Task: estimate the r²SCAN+D4 result for SiAs2Te4 (R-3m).
Answer: shear modulus G 28 GPa and Young's modulus E 67 GPa

Q: What does DFT-HSE06 give for Cu₂Al₂TeSe₃ (C2, No. 5)?
A: The E_f is -0.7 eV/atom.

Q: What does DFT-r2SCAN give for the (103) surface plane of Mn₃Ni₂Zn (P4/mmm, No. 123)?
A: The E_surf is 1.7 J m-2.

Q: What does DFT-r2SCAN give for Mg₂GeTe₄ (Pnma, No. 62)?
A: The total magnetic moment per atom is 0.0 μB/atom.